First-principles data

formula; case; method; remark; sum of the two in-plane components of the infrared intensity per cell [km/mol]
Si(110) with adsorbed H covering the rest of the surface; band of the bend of SiH bonded to three Si (4 modes per cell) at the reacting site before the step AsH3(g) → AsH2* + H* (at two bonded surface atoms (bare Si and bare Si)), computational cell 1.3 nm² in area; DFT-PBEsol; "not checked against measurements; rough, from few k-points"; 1100